Computed values

Within PET-OMat-S (machine-learned potential), Ru3Ni(110) [Pmmm] (8.6-Å-thick slab) is found to have a surface energy of 2.25 J/m2. The (11-20) surface of FePtNi [P3m1] (6.6 Å film) was studied in SevenNet-0 (machine-learned potential), where its surface energy equals 1.58 J/m2. B20 RhSn(001) (7.6-Å-thick slab) was studied in optB88-vdW (remark: doubtful: it includes the strain energy of another functional's geometry), where its surface energy equals 0.87 J/m2. AuCu3-type ScIn3(111) (7.7-Å-thick slab) was studied in DFT-PBEsol, where its surface energy equals 0.79 J/m2. CrB-type vanadium monoboride(001) (8.9-Å-thick slab) was studied in DFT (r2SCAN) (remark: doubtful: it includes the strain energy of another functional's geometry), where its surface energy equals 4.03 J/m2. Within WC, HfTi2N3(110) [I4/mmm] (8.7-Å-thick slab) (remark: doubtful: it includes the strain energy of another functional's geometry) is found to have a surface energy of 1.66 J/m2. Within AM05, WMo(001) [P21/m] (10.4-Å-thick slab) (remark: doubtful: it includes the strain energy of another functional's geometry) is found to have a surface energy of 3.48 J/m2. The (11-20) surface of PbHgS2 [R3m] (6.1 Å film) was studied in LAK (remark: doubtful: it includes the strain energy of another functional's geometry), where its surface energy equals 0.27 J/m2. The (11-20) surface of NaInF4 [R-3m] (5.8 Å film) was studied in SevenNet-0 (machine-learned potential), where its surface energy equals 0.22 J/m2. Ru2N(11-20) [R-3m] (4.1-Å-thick slab) was studied in DFT-PBE, where its surface energy equals 1.56 J/m2. Cs4PBr(11-20) [R-3m] (12.5-Å-thick slab) was studied in DFT-PBE, where its surface energy equals 0.11 J/m2. Within DFT-PBEsol, 4H-copper(0001) [P63/mmc] (10.4-Å-thick slab) (remark: doubtful: the k-mesh, or the interpolation on it, may be too coarse) is found to have a surface energy of 1.64 J/m2. When Cu (Fm-3m) is measured, the mean surface energy is 1.7 J/m² (approximate, solid-vapour).